compound	space group	theory	result
ZnSrP<sub>2</sub>	Pnma, No. 62	r2SCAN	interband imaginary permittivity ε″ at 0.5 eV 7.8; interband imaginary permittivity ε″ at 0.75 eV 6.7; interband imaginary permittivity ε″ at 1 eV 5.9; interband imaginary permittivity ε″ at 1.25 eV 4.9; interband imaginary permittivity ε″ at 1.5 eV 4.0; interband imaginary permittivity ε″ at 2 eV 3.5
Sn<sub>2</sub>PdCa<sub>2</sub>	P4/mbm, No. 127	r2SCAN	interband imaginary permittivity ε″ at 3 eV 7.1; interband imaginary permittivity ε″ at 5 eV 6.2
AgPt<sub>5</sub>Y<sub>6</sub>	Immm, No. 71	r2SCAN	interband imaginary permittivity ε″ at 0.5 eV 55; interband imaginary permittivity ε″ at 0.75 eV 18; interband imaginary permittivity ε″ at 1 eV 9.6; interband imaginary permittivity ε″ at 1.25 eV 7.5; interband imaginary permittivity ε″ at 1.5 eV 7.8; interband imaginary permittivity ε″ at 2 eV 7.8
Cu<sub>4</sub>MgCa	F-43m, No. 216	r2SCAN	interband imaginary permittivity ε″ at 0.5 eV 72; interband imaginary permittivity ε″ at 0.75 eV 47; interband imaginary permittivity ε″ at 1 eV 25; interband imaginary permittivity ε″ at 1.25 eV 20; interband imaginary permittivity ε″ at 1.5 eV 19; interband imaginary permittivity ε″ at 2 eV 11
RhNb<sub>2</sub>Ti<sub>2</sub>	I4/mmm, No. 139	r2SCAN	interband imaginary permittivity ε″ at 0.5 eV 82; interband imaginary permittivity ε″ at 0.75 eV 74; interband imaginary permittivity ε″ at 1 eV 60; interband imaginary permittivity ε″ at 1.25 eV 56; interband imaginary permittivity ε″ at 1.5 eV 41; interband imaginary permittivity ε″ at 2 eV 25
Sr2Ga7Sn	P-4m2	r2SCAN	interband imaginary permittivity ε″ at 0.5 eV 34; interband imaginary permittivity ε″ at 0.75 eV 26; interband imaginary permittivity ε″ at 1 eV 21; interband imaginary permittivity ε″ at 1.25 eV 21; interband imaginary permittivity ε″ at 1.5 eV 24; interband imaginary permittivity ε″ at 2 eV 27
Ga<sub>3</sub>Pt<sub>4</sub>ScCa<sub>2</sub>	P-4m2, No. 115	r2SCAN	interband imaginary permittivity ε″ at 0.5 eV 69; interband imaginary permittivity ε″ at 0.75 eV 60; interband imaginary permittivity ε″ at 1 eV 40; interband imaginary permittivity ε″ at 1.25 eV 29; interband imaginary permittivity ε″ at 1.5 eV 26; interband imaginary permittivity ε″ at 2 eV 14
Rh<sub>12</sub>LaB<sub>6</sub>	R-3m, No. 166	r2SCAN	interband imaginary permittivity ε″ at 0.5 eV 98; interband imaginary permittivity ε″ at 0.75 eV 50; interband imaginary permittivity ε″ at 1 eV 41; interband imaginary permittivity ε″ at 1.25 eV 33; interband imaginary permittivity ε″ at 1.5 eV 30; interband imaginary permittivity ε″ at 2 eV 25
Co<sub>3</sub>Zr<sub>7</sub>	P6<sub>3</sub>mc, No. 186	r2SCAN	interband imaginary permittivity ε″ at 3 eV 17; interband imaginary permittivity ε″ at 5 eV 8.9
Mo<sub>4</sub>V<sub>5</sub>Nb<sub>2</sub>	P-1, No. 2	r2SCAN	interband imaginary permittivity ε″ at 3 eV 22; interband imaginary permittivity ε″ at 5 eV 14
VAs	P-6m2, No. 187	r2SCAN	interband imaginary permittivity ε″ at 0.5 eV 41; interband imaginary permittivity ε″ at 0.75 eV 47; interband imaginary permittivity ε″ at 1 eV 46; interband imaginary permittivity ε″ at 1.25 eV 32; interband imaginary permittivity ε″ at 1.5 eV 25; interband imaginary permittivity ε″ at 2 eV 20
Pd2Pt8Ga	C2/m	r2SCAN	interband imaginary permittivity ε″ at 3 eV 12; interband imaginary permittivity ε″ at 5 eV 5.0
YSr<sub>3</sub>B<sub>24</sub>	Pmmm, No. 47	r2SCAN	interband imaginary permittivity ε″ at 3 eV 5.2; interband imaginary permittivity ε″ at 5 eV 8.5
Au<sub>6</sub>Cu<sub>5</sub>Pd	Cmmm, No. 65	r2SCAN	interband imaginary permittivity ε″ at 3 eV 8.1; interband imaginary permittivity ε″ at 5 eV 4.8
BiSnSb	P3m1, No. 156	r2SCAN+rVV10	interband imaginary permittivity ε″ at 0.5 eV 135; interband imaginary permittivity ε″ at 0.75 eV 65; interband imaginary permittivity ε″ at 1 eV 61; interband imaginary permittivity ε″ at 1.25 eV 32; interband imaginary permittivity ε″ at 1.5 eV 18; interband imaginary permittivity ε″ at 2 eV 7.1
CuLa<sub>2</sub>Ge<sub>3</sub>	Fmmm, No. 69	r2SCAN	interband imaginary permittivity ε″ at 0.5 eV 27; interband imaginary permittivity ε″ at 0.75 eV 21; interband imaginary permittivity ε″ at 1 eV 20; interband imaginary permittivity ε″ at 1.25 eV 25; interband imaginary permittivity ε″ at 1.5 eV 26; interband imaginary permittivity ε″ at 2 eV 18